First-principles data

NH adsorbed on Ru(0001), with a quarter layer of O in hcp hollows (2×2), coverage 0.99 per nm², intact by vdW-DF2 -> shortest bond from adsorbate N to surface Ru 2.04 Å